| compound | space group | case | theory | remark | workfunction [eV] |
|---|---|---|---|---|---|
| (110)-oriented PtCo$_2$ surface | I4/mmm | 9.3-Å-thick slab | LDA | - | 5.40 |
| (101)-oriented Ga$_3$NiRh$_2$ surface | P4/mmm | 11.3-Å-thick slab | SG4 | - | 4.03 |
| (100)-oriented Rh$_4$Cr$_3$Mo surface | I4/mmm | 3.7-Å-thick slab | r2SCAN | not the ground state; doubtful | 4.69 |
| (11$\bar{2}$0)-oriented CuNiCo$_4$ surface | P3m1 | 6.1-Å-thick slab | HSE06 | doubtful: the run may have ended in a false, metastable or unconverged electronic or spin state | 4.31 |
| Hf2ZrNbN4 | I-4m2 | (100) surface, 11.2 Å film | HSEsol | - | 2.34 |
| (110)-oriented CuNi$_2$Ru surface | P4/mmm | 7.3-Å-thick slab | BEEF-vdW | - | 5.04 |
| (10$\bar{1}$0)-oriented Cu$_3$Sc$_3$SiGe$_2$ surface | P$\bar{6}$2m | 11.1-Å-thick slab | r2SCAN | - | 3.14 |
| RuWV | - | (100) film, around 8 angstroms thick, outermost ruthenium swapped out for iron | LDA | - | 3.62 |
| Ta$_2$S | - | sheet | HSE06 | doubtful | 3.67 |
| PtY$_2$Te | - | (11-20) film, ~12 Å thick, indexed on the ordered crystal's axes | HSE06 | - | 3.26 |
| (100)-oriented Ni$_4$Pd$_3$Co surface | I4/mmm | 5.5-Å-thick slab | PBEsol | - | 5.00 |
| CuIrTi$_4$ | - | (110) film, around 8 angstroms thick, outermost copper swapped out for gold | HSE06 | doubtful | 4.17 |
| (11$\bar{2}$0)-oriented Al$_3$CuAg surface | P$\bar{3}$m1 | 8.4-Å-thick slab | r²SCAN+SOC | - | 4.52 |
| (100)-oriented CoSrSi surface | P4/nmm | 7.7-Å-thick slab | mBEEF | - | 3.33 |
| Fe6Co | R-3m | (0001) surface, 11.3 Å film | HSE06 | - | 3.37 |
| (001)-oriented Rh$_2$Ta surface | Cmcm | 3.9-Å-thick slab | r2SCAN | - | 4.68 |
| (010)-oriented W$_3$Ti surface | Immm | 8.9-Å-thick slab | MS-B86bl | - | 4.63 |
| (001)-oriented ordered Hf$_{0.5}$Ti$_{0.5}$N surface | I4$_1$/amd | 8.7-Å-thick slab | LDA | - | 2.46 |
| BaSnBi2 | Cmcm | (001) surface, 9.0 Å film | HSE06 | - | 4.01 |
| IrRh8 | I4/mmm | (001) surface, 7.6 Å film | mTASK | - | 4.57 |
| Y4Ag2InGa | R-3m | (11-20) surface, 12.8 Å film | r²SCAN+D3(BJ)-ATM | - | 3.61 |
| CaNiSb2 | P4/nmm | (100) surface, 10.8 Å film | mBEEF | - | 4.33 |
| (10$\bar{1}$0)-oriented NiCo$_5$ surface | P$\bar{6}$2m | 3.7-Å-thick slab | r2SCAN | - | 4.49 |
| (010)-oriented Pd$_2$ZrSi$_2$ surface | Cmc2$_1$ | 5.6-Å-thick slab | PBEsol | - | 4.27 |
| TiRuFeAl | F-43m | (110) surface, 6.3 Å film | LDA | - | 4.55 |
| (101)-oriented GaZn$_4$Ca$_5$ surface | P4/mmm | 3.5-Å-thick slab | PBEsol | - | 3.12 |
| (101)-oriented Cu$_4$Ni surface | I4/mmm | 7.4-Å-thick slab | HISS | - | 4.38 |
| (100)-oriented Pd$_2$La$_2$Mg$_3$ surface | C2/m | 9.6-Å-thick slab | mBEEF | - | 3.00 |
| Zr2In | C2/m | (001) surface, 6.9 Å film | PBEsol | - | 3.75 |
| OsO$_2$Cl$_2$ | I4/mmm | sheet, 3 layers thick | rMS-RPBEl | doubtful | 6.97 |
| Ta4NbC4 | I4/m | (001) surface, 4.4 Å film | r²SCAN+SOC | - | 3.46 |
| MnNi2 | - | (001) film, about 11 Å thick ({100} on the underlying cubic axes) | BEEF-vdW | - | 4.78 |